According to r²SCAN with spin–orbit coupling, RbNaTeCl6 in #149 has an Eg (r2SCAN+SOC) of 2.99 eV.
At the r2SCAN level, Ag5Zn2Ga2 in P-1 shows an imaginary part of the interband dielectric function at 3 eV of 7.9 and an imaginary part of the interband dielectric function at 5 eV of 3.3.
At the r2SCAN level, MgAl(HPO4)(PO4)·2H2O in #4 shows a number of electrons in occupied 2p states per O atom of 5.1 and an O 2p-band center vs. VBM (occupied states) of -2.91 eV.
At the r2SCAN level, Cu5S4 in #121 shows a reflectivity (450 nm) of 20 %, a reflectivity (550 nm) of 3 %, a reflectivity (633 nm) of 59 % and a reflectivity (650 nm) of 66 %.
According to r²SCAN+rVV10, Ag2TeSe4 in #55 has an average interband ε₂ between 800 and 2500 nm of 25.
According to r²SCAN shifted to the HSE06 gap, La(SeH)2Cl in P21/m has a long-wavelength index of refraction of 2.14, an electronic part of the relative permittivity (εel) of 4.59, a refractive index at 589 nm of 2.23, a birefringence in the long-wavelength limit of 0.026, an optical anisotropy Δn (589 nm) of 0.047 and a constringence of 17.
At the r2SCAN level, YMo2Si2C in #123 shows a mean atomic volume of 15.6 Å³/atom.
According to r2SCAN, PbHgTc2O8 in #166 has a number of electrons in occupied 6s states per Pb atom of 1.9, a Pb 6s-band center vs. VBM (occupied states) of -6.81 eV, a number of electrons in occupied 6p states per Pb atom of 0.7, a Pb 6p-band center vs. VBM (occupied states) of -5.21 eV, a number of electrons in occupied 5d states per Hg atom of 10 and a Hg 5d-band center vs. VBM (occupied states) of -3.75 eV.
At the r2SCAN level, Ti4Ir2Pt3 in #12 shows an intraband plasma frequency of 2.90 eV, a vF,rms of 2.86 ×10⁵ m/s, a resistivity–mean free path product (ρλ) of 19.0 ×10⁻¹⁶ Ω m², a minimum unscreened plasma frequency of 2.51 eV, a largest intraband plasma frequency of 3.26 eV and a best-axis ρλ of 15.7 ×10⁻¹⁶ Ω m².
According to r2SCAN, Mg2IrBi in #123 has a Mg-site Vzz of 1.26 ×10²¹ V/m², a quadrupole asymmetry parameter for magnesium of 0.00, a Mg NQCC (absolute value) of 6.07 MHz, a highest pure quadrupole resonance frequency of magnesium of 1.82 MHz, a Bi-site Vzz of -25.1 ×10²¹ V/m² and a quadrupole asymmetry parameter for bismuth of 0.00.
According to r2SCAN, La2Pd3Cu2 in #63 has a N_5d(EF) of La in states/(eV·La atom) of 0.63, a N_4f(EF) of La in states/(eV·La atom) of 0.066, a N_4d(EF) of Pd in states/(eV·Pd atom) of 0.13 and a N_3d(EF) of Cu in states/(eV·Cu atom) of 0.084.
According to r2SCAN, ScOs2 in P63/mmc has an elastic stiffness constant C11 of 346 GPa, an elastic stiffness constant C12 of 214 GPa, an elastic stiffness constant C13 of 203 GPa, an elastic stiffness constant C33 of 334 GPa and an elastic stiffness constant C44 of 65.3 GPa.
According to r2SCAN, CaFe2Al in #51 has a formation energy per atom of -0.04 eV per atom.
At the r²SCAN+U shifted to the HSE06 gap level, Li3Fe2HP4O14 in #2 shows an absorption threshold for vertical transitions at α = 1 μm⁻¹ of 4.50 eV, a calculated excess of the optical onset over the energy gap of 0.15 eV, an absorption threshold for vertical transitions at α = 10 μm⁻¹ of 7.07 eV, an α at 589 nm (direct transitions only) of 0.00 per μm and a theoretical maximum power conversion efficiency of a 0.5 μm thick solar cell from direct absorption of 0.0 %.
At the r2SCAN level, ScPd3Ga2 in #164 shows a lightness in the CIE L*a*b* color space of 72, a CIELAB red-green coordinate a* of 1, a CIELAB b* (+ yellow, − blue) of 7 and a C*ab of 7.
At the r2SCAN level, SrMg9Al3 in C2/m shows a shortest Al–Al bond length of 2.87 Å, a shortest Mg–Al bond length of 2.87 Å, a shortest Mg–Mg bond length of 2.96 Å and a shortest Sr–Mg bond length of 3.57 Å.